First-principles data

- free-standing (111) slab of nonpolar orthorhombic (Pbcn) HfO2 with 5 cation layers, Miller indices referred to a 4.9 × 5.7 × 5.2 Å cell, 1 HF adsorbed per 48 Å² surface cell on each side: r2SCAN+rVV10 (remark: not checked against measurements) mean cation Bader charge in cation layer 1 (counted from the surface, mean of both faces) 2.64 e, mean cation Bader charge in cation layer 2 (counted from the surface, mean of both faces) 2.67 e, mean cation Bader charge in cation layer 3 (counted from the surface, mean of both faces) 2.67 e
- freestanding (010)-oriented ZrO2 thin film 8 cation layers thick, cut from the ferroelectric orthorhombic Pca2_1 phase, bulk P along [001], H2O surface density of 2 per 27 Å² on each of the two faces: r2SCAN+rVV10 (remark: not checked against measurements) mean cation Bader charge in cation layer 1 (counted from the surface, mean of both faces) 2.69 e, mean cation Bader charge in cation layer 2 (counted from the surface, mean of both faces) 2.68 e, mean cation Bader charge in cation layer 3 (counted from the surface, mean of both faces) 2.68 e, mean cation Bader charge in cation layer 4 (counted from the surface, mean of both faces) 2.68 e
- unsupported (010) thin film of β-phase (C2/m) Ga2O3 with a thickness of 5 cation layers, orientation given in the axes of a 12.2 × 3.0 × 5.8 Å cell, both faces clean: r2SCAN+rVV10 (remark: not checked against measurements; it may have no barrier to the lower form; only metastable) mean cation Bader charge in cation layer 1 (counted from the face with the higher vacuum level) 1.88 e, mean cation Bader charge in cation layer 2 (counted from the face with the higher vacuum level) 1.91 e, mean cation Bader charge in cation layer 3 (counted from the face with the higher vacuum level) 1.94 e, mean cation Bader charge in cation layer 4 (counted from the face with the higher vacuum level) 1.94 e, mean cation Bader charge in cation layer 5 (counted from the face with the higher vacuum level) 1.85 e
- m-Hf0.5Zr0.5O2 (011) slab in vacuum (P21/c, 5 cation layers), layered order with Hf and Zr each on every other plane, no surface passivation: r2SCAN+rVV10 (remark: not checked against measurements) mean cation Bader charge in cation layer 1 (counted from the face with the higher vacuum level) 2.57 e, mean cation Bader charge in cation layer 2 (counted from the face with the higher vacuum level) 2.65 e, mean cation Bader charge in cation layer 3 (counted from the face with the higher vacuum level) 2.66 e, mean cation Bader charge in cation layer 4 (counted from the face with the higher vacuum level) 2.65 e, mean cation Bader charge in cation layer 5 (counted from the face with the higher vacuum level) 2.59 e
- free-standing (100)-cut membrane of rutile-structured TiO2 (P42/mnm) comprising 6 cationic layers, 2×2 slab, coverage of 3 H2O per 54 Å² on each face: r2SCAN+rVV10 (remark: not checked against measurements) mean cation Bader charge in cation layer 1 (counted from the surface, mean of both faces) 2.31 e, mean cation Bader charge in cation layer 2 (counted from the surface, mean of both faces) 2.36 e, mean cation Bader charge in cation layer 3 (counted from the surface, mean of both faces) 2.36 e
- a free-standing (11-20) film of 6 cation layers cut from α (corundum, R-3c) Al2O3, indexed on a 4.8 × 4.8 × 13.0 Å cell, with 2 × (O replaced by 2 F) on each face per 36 Å² cell: r2SCAN+rVV10 (remark: not checked against measurements) mean cation Bader charge in cation layer 1 (counted from the surface, mean of both faces) 2.53 e, mean cation Bader charge in cation layer 2 (counted from the surface, mean of both faces) 2.52 e, mean cation Bader charge in cation layer 3 (counted from the surface, mean of both faces) 2.52 e
- free-standing (100)-cut membrane of rutile-structured SnO2 (P42/mnm) comprising 2 cationic layers, nothing adsorbed on either face: r2SCAN+rVV10 (remark: not checked against measurements) mean cation Bader charge in cation layer 1 (counted from the surface, mean of both faces) 2.44 e